{"formula": "trigonal MgTlRbCl6", "sg": "P312", "xc": "r2SCAN+rVV10", "hole effective mass m_h* in the (001) plane [m₀]": 4.3}
{"formula": "triclinic C6H8ClNO2", "sg": "P-1", "xc": "r2SCAN+rVV10", "hole mass 22° off [110] [m₀]": 1.4, "hole mass 19° off [1−10] [m₀]": 2.7, "hole effective mass at 3 degrees from the direction perpendicular to the ab plane [m₀]": 12}
{"formula": "triclinic zinc orthophosphate", "sg": "P-1", "xc": "DFT (r2SCAN)", "hole mass 13° off [1−11] [m₀]": 1.3, "hole mass 21° off [1−1−1] [m₀]": 2.3, "hole mass 20° off [110] [m₀]": 2.7}
{"formula": "monoclinic C6H6BrN5", "sg": "P2_1", "xc": "r2SCAN+rVV10", "b-axis hole effective mass [m₀]": 4.8, "hole effective mass at 2° from the a axis [m₀]": 12}
{"formula": "monoclinic RhGa2Na3O6", "sg": "C2/m", "xc": "DFT (r2SCAN)", "b-axis hole effective mass [m₀]": 4.9, "valence-band hole effective mass at an angle of 4° to the reciprocal axis a* [m₀]": 5.1, "hole mass 4° off the c-axis [m₀]": 13}
{"formula": "LaGaSe2", "sg": "Pm", "xc": "r2SCAN+rVV10", "valence-band hole effective mass at an angle of 20° to the reciprocal axis a* [m₀]": 0.28, "b-axis hole effective mass [m₀]": 0.48, "hole mass 8° off [10−1] [m₀]": 0.66}
{"formula": "triclinic lithium uranyl phosphate", "sg": "P-1", "xc": "DFT (r2SCAN)", "hole mass 23° off [1−10] [m₀]": 3.3, "hole effective mass at 27° from the normal to the ac plane [m₀]": 4.2, "hole mass 9° off [101] [m₀]": 12}
{"formula": "monoclinic MnOHBr", "sg": "C2/m", "xc": "r2SCAN+U+rVV10", "hole mass 26° off [101] [m₀]": 4.9, "b-axis hole effective mass [m₀]": 6.0, "hole mass 11° off [10−1] [m₀]": 12}